Simulation summary

Within one-shot HSE06 on r²SCAN+rVV10 orbitals and geometries, a slab model of the monoclinic HfO2 (001) surface (P21/c, free-standing, 6 cation layers) (2×1 cell, bare, doped with 2 N for O and 1 O vacancy per 53 Å² cell, dopants in the second cation layer) (remark: not checked against measurements) is found to have a nitrogen incorporation energy with uptake of NH3 and release of H2O of 3.102 eV per N.